First-principles data

RhCl adsorbed on Rh(211) with an Cl precoverage of 3.7 nm⁻², periodic surface cell of 1.07 square nanometres by RPBE//rev-vdW-DF2 (remark: the same calculation in rev-vdW-DF2 missed its lab check on clean surfaces) -> formation energy (reference species: Rh(s), HCl(g), H<sub>2</sub>(g)) -0.19 eV, coverage-induced change in adsorption energy from the clean surface (positive if weaker) 0.57 eV
diamond-structure Ge (Fd-3m) in which Te replaces 1.85% of the atoms (N_Te = 8.1×10²⁰ cm⁻³), periodic arrangement of neutral dopant atoms, undoped bulk r2SCAN cell dimensions, without spin-orbit coupling, E<sub>CBM</sub> evaluated at L by HSE06 on r²SCAN geometries (remark: not checked against measurements) -> host-core-aligned shift of the valence band maximum (VBM) with doping -0.139 eV, fraction of spectral weight preserved at the valence band edge 96 %, Te character of the VBM 2.6 %, energy shift of the bottom of the conduction band on doping, with the cores of the host atoms lined up -0.273 eV, retained spectral weight at the conduction band minimum (CBM) 82 %, fraction of the conduction band edge state on tellurium 8.0 %
a-Si<sub>3</sub>N<sub>4</sub> slab terminated by NH<sub>2</sub> (4.3 nm⁻²) and NH (4.3 nm⁻²), (cyclopentadienyl)tris(dimethylamido)hafnium adsorbed on a full inhibitor layer of pivalic acid (bound by tBuCOOH + NH2* → C5H9O2* + NH3; 3.4 per nm²), 1.16 nm² periodic slab, gas held at 10 Pa by transition-state theory on HSE06-D3(BJ)//r²SCAN+rVV10 (remark: not checked against measurements; one patch of a glass that a learned potential made; the slab has a lower form; with estimated vibrations) -> log10(equilibrium coverage) of the molecularly adsorbed species at 250 °C, as a fraction of sites and with reactions neglected -8.9
amorphous In-Ga oxide (In:Ga = 1:1), In atom (with a share of the trapped electrons; neighbours O at 2.10, 2.17, 2.40 and 2.64 Å; nearest metal In at 3.02 Å; 4.35 Å from the defect) at interstitial H (charge -1; as a hydroxyl; nearest metals Ga at 2.4 Å, Ga at 2.4 Å, Ga at 2.6 Å, In at 2.9 Å and In at 3.1 Å) by r2SCAN (remark: not checked against measurements; a learned potential made the glass; it may ionize in a larger cell; metals trap two of the electrons, and in HSE06 such forms are almost never as stable as charge +1; includes a lasting rearrangement of the glass; without the cell's charged background, about 0.2 eV higher per unit of positive charge; with the core hole its sign may differ) -> initial-state In 1s core-level binding energy shift relative to the In average in the defect-free film 0.26 eV, initial-state In 1s core-level binding energy shift relative to the same atom in the defect-free structure 0.03 eV
monoclinic hafnium(IV) oxide (space group P2<sub>1</sub>/c), technetium atom occupying a hafnium lattice site, spin state with total moment 2 μB for defect charge +1 and 3 μB for defect charge 0 by HSE06 + one-dimensional multiphonon theory (remark: the host also self-traps holes; from an extrapolated curve; depends on where the coupling is taken; such values missed their lab check badly, and real capture can be far faster) -> direct multiphonon hole capture cross-section at room temperature, charge state 0 1.3e-16 cm², direct multiphonon hole capture cross-section at 150 K, charge state 0 9.6e-17 cm², direct multiphonon hole capture cross-section at 450 K, charge state 0 1.8e-16 cm², C<sub>p</sub> (300 K, direct multiphonon capture, defect charge q = 0 before capture) 8.8e-10 cm³/s, activation energy of the hole capture cross section near 300 K for charge state 0 0.02 eV
adatom of silicon on the RhAl(110) surface terminated by a mixed aluminum–rhodium layer, lowest-energy site at a coverage of 1.3 Si/nm² by BEEF-vdW on rescaled rev-vdW-DF2 geometries (remark: the same calculation in rev-vdW-DF2 missed its lab check on pure metals) -> adsorption energy (Si taken from solid Si, negative if exothermic) 0.08 eV
NEt3 adsorbed on TiN(111), with a full layer of O in the places of the next N, and H on one O in three, coverage 1.08 per nm², reacted: C6H16N (with H from the surface, unbound) by r²SCAN+rVV10 (remark: not checked against measurements; an idealized termination; other products may be lower) -> reactive adsorption energy E<sub>ads</sub> vs. gas-phase adsorbate (more negative = stronger binding) -1.35 eV
gaseous ReI3 by ωB97M(2)//PBE0-D3(BJ) -> energy of the broken-symmetry triplet relative to the quintet 43.6 kJ/mol, energy of the broken-symmetry singlet relative to the quintet 68.9 kJ/mol
pair of neutral Rb and Cd atoms in vacuum, lowest state found, a positive value means Cd is the positive end of the dipole by scalar-relativistic r²SCAN -> dipole moment with the atoms 0.3 Å apart -0.14 D, dipole moment with the atoms 0.35 Å apart -2.22 D, dipole moment with the atoms 0.4 Å apart -0.76 D, dipole moment with the atoms 0.45 Å apart 1.81 D, dipole moment with the atoms 0.5 Å apart -1.78 D, dipole moment with the atoms 0.6 Å apart -4.13 D
one fluorine atom introduced into the amorphous Mo<sub>2</sub>C structure, averaged over cells by r²SCAN on a learned potential's geometries (remark: an unconverged hop may be higher; a learned potential made the glass) -> mean hop length along the easiest endless path 1.4 Å
the gas-phase dissociative electron attachment e⁻ + Zn(allyl)Me → Zn(allyl) + CH3⁻ by r²SCAN-D4//ωB97X-D3(BJ) (remark: not checked against measurements) -> 0 K thermochemical limit for the reaction 2.92 eV
gas-phase oxidative addition CoCp(CO) + H2O → CoHCp(OH)(CO) by ωB97X-D3(BJ) -> r(O···H) in the product (cleaved bond) 2.36 Å, O–H Mayer bond order in the product (broken bond) 0.00, product Co-O bond length (bond formed by the reaction) 1.87 Å, MBO of the newly formed Co–O bond in the product 0.95, product Co-H bond length (bond formed by the reaction) 1.45 Å, MBO of the newly formed Co–H bond in the product 0.83
a-In–Ga–Zn–O with cation ratio In:Ga:Zn = 1:1:2, Zn atom (bonded to 4 O; 3.40 Å from the defect) at an O vacancy (charge +2; the missing O was bonded to 2 In and 1 Ga; nearest metals In at 2.2 Å, Ga at 2.5 Å, In at 2.5 Å, Zn at 3.4 Å and In at 3.9 Å) by HSE06 on r²SCAN geometries (remark: such values missed their lab check; a learned potential made the glass; includes a lasting rearrangement of the glass) -> ⁶⁷Zn NQCC (C_Q) 20.0 MHz
Ta (elemental tantalum) (space group Im-3m), Mo on Ta's site at the coherent twin boundary on (112), with an in-plane translation away from the ideal structure by RPBE on r²SCAN geometries (remark: not checked against measurements) -> segregation energy at the site closest to the fault plane (negative = bound) 0.233 eV, segregation energy at the lowest-energy site near the fault (negative = bound) -0.005 eV
V_O defect in amorphous InGaZnO<sub>4</sub> with a low density of 4.75 g/cm³, site mean by HISS (remark: a learned potential made the glass; leaves out levels buried in the valence band, so may be too shallow) -> E<sub>KS</sub> − E<sub>CBM</sub> for the filled defect level, q = 0 -2.17 eV
electron-induced loss of a singly charged oxygen cation from gas-phase IrO<sub>2</sub>Br leaving neutral IrOBr and 2 free electrons by B2GP-PLYP-D3(BJ)//ωB97X-D3(BJ) (remark: not checked against measurements) -> 0 K thermochemical limit for the reaction 18.86 eV
α-SiO<sub>2</sub>(0001) (quartz, bare siloxane termination + 0.7 adsorbed HBr per nm²), reaction HBr(g) → HBr(surface, split or whole), in-plane supercell area: 1.44 nm2 by r²SCAN+rVV10 (remark: not checked against measurements; a rebuilt layer, which a real surface needn't reach) -> mean reaction energy between zero coverage and this coverage -0.77 eV
bulk Y2O3 (space group Ia-3), etch reaction 1/2 Y2O3(s) + 3 HCl(g) + pyridine(g) → YCl3(py)(g) + 1.5 H2O(g) (py = pyridine) by rev-vdW-DF2//r²SCAN+rVV10 (remark: only r2SCAN+rVV10 has a lab check's verdict) -> ΔE<sub>rxn</sub> per atom removed (overall reaction) -0.44 eV
initially clean Ir(111) after adsorption of 1.3 S atoms per nm², reaction H2S(g) → S(surface) + H2(g), in-plane supercell area: 0.76 nm2 by rev-vdW-DF2//r²SCAN+rVV10 (remark: r2SCAN+rVV10 missed its lab check) -> mean reaction energy between zero coverage and this coverage -2.34 eV
a free-standing (111) film of 5 cation layers cut from cubic P-43m ZrO2, in-plane lattice relaxed, with areas as cut, bare, held to its symmetry by PBEsol on r²SCAN+rVV10 geometries (remark: not checked against measurements; keeps its phase only while its symmetry is held) -> surface energy γ (mean of both faces) 0.97 J/m^2, ΔE vs. bulk monoclinic (P21/c) 374.4 meV per cation, magnitude of the vacuum-level offset between the two faces 0.09 eV
thermal ALD of WSi<sub>2</sub> on the Si-terminated (112) face of WSi<sub>2</sub> in its tetragonal structure (W(C<sub>6</sub>H<sub>6</sub>)<sub>2</sub> pulse then SiH<sub>3</sub>N(CH<sub>3</sub>)<sub>2</sub> pulse), doses: 10 Pa for 2 s then 100 Pa for 10 s, with 5 s purges by a mean-field microkinetic model on rev-vdW-DF2 (worse than guessing on published processes) (remark: this model missed its lab check; the model has no sink for the precursor's carbon, so any that stays limits growth; saturation is unsure, as dense layers rebuild the surface; no growth of WSi2, with solid SiC favoured; that may be false, as this functional puts deposition too far uphill) -> net Si loading per cycle at T = 300 °C 0.00 atoms/nm², net W loading per cycle at T = 300 °C 0.00 atoms/nm²
aqueous-phase reaction of OH⁻ with SiH(OH)<sub>2</sub>-SiH<sub>3</sub> (Si cluster model) that breaks the Si-Si bond, explicit solvation by 3 further H2O, 1 mol dm⁻³ etchant, by an associative mechanism by ωB97M-V/C-PCM//B3LYP-D4 (remark: this method missed its lab check; the change with temperature is unreliable) -> log₁₀(k<sub>TST</sub>/s⁻¹) per bond (80 °C, [etchant] = 1 M) 7.0
CO adsorbed on Co/Si-terminated CoSi(100) precovered with 3.8 CO per nm², 1.56 nm² cell by rev-vdW-DF2 (remark: this method missed its lab check on clean surfaces) -> energy of adsorption (negative = exothermic) -2.08 eV
CH<sub>3</sub>NCH<sub>2</sub>O* + O* -> CH<sub>3</sub>NCHO* + OH* on Cu (111) by harmonic transition-state theory on rev-vdW-DF2 (remark: this method missed its lab check on barriers) -> log₁₀(k<sub>1</sub>/s⁻¹), forward step, per site with θ = 1 for each adsorbed reactant, T = 200 °C 6.9, log₁₀(k<sub>1</sub>/s⁻¹), forward step, per site with θ = 1 for each adsorbed reactant, T = 300 °C 8.1, log₁₀(k<sub>1</sub>/s⁻¹), forward step, per site with θ = 1 for each adsorbed reactant, T = 400 °C 9.0, log10(k<sub>rev</sub>/s⁻¹) at 300 °C, per site at unit coverages -4.9
h-Al<sub>2</sub>Ti, in the setting with a < b by HSE06 (remark: not checked against measurements) -> product of bulk resistivity and electron mean free path for current along a, with constant mean free path 14.9 ×10⁻¹⁶ Ω m², resistivity–mean free path product for transport along b, constant-λ approximation 19.1 ×10⁻¹⁶ Ω m², resistivity–mean free path product for transport along c, constant-λ approximation 24.3 ×10⁻¹⁶ Ω m², direction-averaged ρ₀λ product (constant mean free path approximation) 18.7 ×10⁻¹⁶ Ω m²
gas-phase dissociation Ir(MeCp)(C2H4)2 → Ir(C2H4)2 + MeCp by ωB97M-V//ωB97X-D3(BJ) (remark: not checked against measurements) -> ΔE<sub>diss</sub>(0 K) 3.73 eV
an intermediate of the gas-phase ligand exchange WF6 + AlCl3 → WClF5 + AlCl2F, singlet, with both the old and the new bonds by r²SCAN-D4//ωB97X-D3(BJ) (remark: not checked against measurements) -> relative enthalpy ΔH at 298 K (isolated reactants taken as zero) -30.4 kJ/mol
gas-phase reaction SiMe3(NEtMe) → SiMe2(NEtMe) + Me by ωB97M(2)//PBE0-D3(BJ) -> bond-breaking enthalpy at 298 K 384.3 kJ/mol
post-reaction complex of the ligand exchange TiCl<sub>4</sub> + AlH(CH<sub>3</sub>)<sub>2</sub> → TiHCl<sub>3</sub> + Al(CH<sub>3</sub>)<sub>2</sub>Cl in the gas phase, multiplicity: singlet by ωB97M-V//ωB97X-D3(BJ) (remark: not checked against measurements) -> relative enthalpy ΔH at 298 K (isolated reactants taken as zero) -91.9 kJ/mol
amorphous GaZnO_x (Ga/Zn = 1/1), O atom (bonded to 2 Ga and 1 Zn; 3.51 Å from the defect) at interstitial H (charge +1; as a hydroxyl; nearest metals Zn at 2.3 Å, Zn at 2.4 Å, Zn at 2.5 Å, Zn at 2.8 Å and Zn at 3.2 Å) by HSE06 on r²SCAN geometries (remark: such values missed their lab check; a learned potential made the glass) -> electric quadrupole coupling constant C_Q of the O-17 nucleus 5.82 MHz
ordered Hf<sub>0.5</sub>Zr<sub>0.5</sub>O<sub>2</sub> (space group Pc), complex formed by a zirconium vacancy and an oxygen vacancy, polar orthorhombic phase, Hf and Zr in alternate (001) planes, charge -1, spin 1/2, on the O site with 1 Hf and 2 Zr at a mean 2.11 Å, about C1 symmetry, nucleus: Zr with 8 O at 2.04 to 2.73 Å, 2.73 Å from the atom with the most spin by PBEsol on HSE06 geometries (remark: this charge is never the stable one; the isotropic part lacks core polarization) -> ⁹¹Zr anisotropic hyperfine coupling constant b (A∥ = a + 2b) 0.07 MHz
reaction W(Cp)* → W* + (Cp)* on W(110) by RPBE//rev-vdW-DF2 (remark: this method puts whole depositions too far uphill) -> ΔE<sub>rxn</sub> (species adsorbed separately) 0.57 eV